First-principles data

| compound | space group | case | theory | remark | result |
|---|---|---|---|---|---|
| gas-phase dissociative ionization e⁻ + Ru(allyl)Cl(CO) → Ru(allyl)(CO) + Cl⁺ + 2 e⁻ | - | - | PBE0-D3(BJ)//ωB97X-D3(BJ) | not checked against measurements | thermochemical onset at 0 K 16.94 eV |
| W(CO)₆ adsorbed on the clean NiAl(110) surface | - | coverage 1.08 per nm², reacted: split into WC5O5 (on Al and Ni) and CO (on Ni), 1 W-C bond opened | rev-vdW-DF2 | the same calculation in r2SCAN+rVV10 missed its lab check; other products may be lower | energy change on reactive adsorption of the gas-phase molecule (negative if exothermic) -1.57 eV |
| amorphous InGaZnO₄ quenched at 3 K/ps | - | O atom (bonded to 1 In, 1 Ga and 1 Zn; 3.85 Å from the defect) at interstitial H (charge -1; as a hydroxyl; nearest metals Ga at 2.4 Å, Zn at 2.5 Å, Zn at 2.9 Å, Zn at 2.9 Å and Ga at 3.1 Å) | LAK on r²SCAN geometries | such values missed their lab check; a learned potential made the glass; metals trap two of the electrons, and in HSE06 such forms are almost never as stable as charge +1; the sign means little, as η is near 1 | C_Q(¹⁷O) 3.62 MHz |
| O-site vacancy in amorphous quaternary In–Ga–Zn–O, In:Ga:Zn = 2:1:3 | - | 162-atom sample no. 5 | HISS + transition-state theory with r²SCAN prefactors | a learned potential made the glass; not checked against measurements | log10 of the defect diffusivity in cm²/s, charge +2, 100 °C -21.7; log10 of the defect diffusivity in cm²/s, charge +2, 200 °C -17.5; log10 of the defect diffusivity in cm²/s, charge +2, 300 °C -14.9; log10 of the defect diffusivity in cm²/s, charge +2, 400 °C -13.0 |
| Me2NH on bare Ni(111) | - | coverage 1.20 per nm², intact | rev-vdW-DF2 | the same calculation in r2SCAN+rVV10 missed its lab check | electronic adsorption energy ΔE_ads, exothermic negative -1.19 eV |
| cubic AlP | - | substitutional germanium on the aluminum site (GeAl) | DD-RSH-CAM | a lower state may be missing; a further charge may be stable; this method missed its lab check | highest stable charge state 1 e; lower limit of the stable charge states 0.00 e |
| polar orthorhombic (Pca21) Hf₀.₅Zr₀.₅O₂ with Gd on 6.25% of the cation sites and compensating vacancies on 1.56% of the O sites | - | (001) film at +2% biaxial strain, one quasi-random Hf15Zr15Gd2O63 cell | DFT-PBEsol | not checked against measurements | a 5.364 Å; lattice constant b 5.154 Å; cell length c 5.027 Å |
| diamond cubic Si | Fd3̄m, No. 227 | substitutional nitrogen dopant (NSi), charge -1, N relaxed off the site | DFT-PBEsol | from a small supercell, whose images affect the defect strongly; sensitive to a small gap between the defect's levels | smallest eigenvalue of the on-site force-constant matrix of N 2.5 eV/Å²; N self-force constant in the principal direction of intermediate stiffness 19.3 eV/Å²; on-site IFC of N (stiffest axis) 19.3 eV/Å² |
| adsorption structure of SiH₄ on bare, non-hydroxylated m-HfO₂(001) | - | coverage 0.95 per nm², intact | r²SCAN+rVV10 | the surface is metastable, as it has a lower form; at best metastable, as a reacted form is lower in r2SCAN+rVV10; a bond of the surface opens | E_def(surface) 1.37 eV; ΔE_def of the adsorbate 2.09 eV; interaction energy between the deformed adsorbate and the deformed surface -5.08 eV; adsorption energy contribution from nonlocal vdW correlation -0.29 eV; adsorption ΔZPE 0.12 eV; largest harmonic wavenumber of the adsorbed species 2280 cm^-1 |
| (001)-oriented anatase TiO₂ after surface hydroxylation (4.7 × 10¹⁴ terminal OH groups/cm²) | - | C atom (in C2H5Zn; bonded to 3 H and C) of the adsorbed product of the step O-H* + ZnEt2 → O-ZnEt* + C2H6, coverage 0.78 per nm² | r²SCAN ΔSCF on r²SCAN+rVV10 geometries | its lab check passed, but had no case like this; the real surface's full reconstruction is left out; the product may have lower forms | C 1s XPS peak position on a binding-energy scale zeroed at the adsorbate-free surface's vacuum level and calibrated with one measured line 289.60 eV |
| Ti on Mo's site beside a vacancy of Te in free-standing monolayer 2H-MoTe2 | - | - | r²SCAN+rVV10 | a lower bound, as the guest's own compounds aren't counted; not checked against measurements | E^f[D^0] at the Mo-rich limit, with hcp Ti as the Ti reservoir 1.31 eV; E^f[D^0] at the Te-rich limit, with hcp Ti as the Ti reservoir 0.98 eV |
| P42/nmc-phase HfO₂ whose cation sites are 12.5% Gd and whose O sites are 3.12% vacant, the vacancies compensating the dopant | - | clamped to the polar phase's (001) plane at -2% biaxial strain, in its own lowest orientation, one quasi-random Hf28Gd4O62 cell | DFT (LDA) | not checked against measurements; the tetragonal cell is distorted, and is tetragonal only on average | shortest pseudocubic lattice parameter 4.923 Å; length of the middle pseudocubic axis 5.094 Å; longest pseudocubic lattice constant 5.120 Å |
| I loss from MgI₂⁺ to give MgI⁺ in the gas phase | - | - | ωB97M-V//ωB97X-D3(BJ) | not checked against measurements | D(0 K) 1.13 eV |
| reaction Cu(P(CH3)3)(acac)(g) + 3 Al(CH3)3(g) → CuAl2(s) + Al(acac)(CH3)2(g) + P(CH3)3(g) + 7/3 CH3CCH(g) + 35/6 H2(g) | - | acac: acetylacetonate | r²SCAN+rVV10//rev-vdW-DF2 | this method missed its lab check, putting depositions too far uphill | electronic energy of reaction 4.35 eV; ΔrG at 200 °C, pi = 1 bar for every gas 0.40 eV; ΔrG at 300 °C, pi = 1 bar for every gas -0.22 eV; ΔrG at 400 °C, pi = 1 bar for every gas -0.85 eV |
| reaction Ir(EtCp)(CO)2* + O* → Ir(EtCp)(CO)* + CO2* on Ir(111) | - | - | RPBE//rev-vdW-DF2 | only an estimate, as no saddle converged | activation energy relative to the separately adsorbed reactants 0.20 eV |
| two-dimensional MoS₂ monolayer | - | one impact of a neutral 15 eV Ar atom, incident along the normal, aimed at a point 0.1 Å from the highest atom, which is S, on a line that passes 0.10 Å from S at the top and 1.73 Å from Mo 1.6 Å below the top, slab at 0 K, depths below the host's highest atom, negative above it | r²SCAN molecular dynamics | one trajectory, not a mean | instantaneous slab kinetic energy (t = 94.8 fs) 3.43 eV; instantaneous slab kinetic energy (t = 124.6 fs) 5.43 eV; instantaneous slab kinetic energy (t = 150 fs) 7.18 eV; instantaneous slab kinetic energy (t = 190.5 fs) 6.20 eV; instantaneous slab kinetic energy (t = 317.8 fs) 5.30 eV |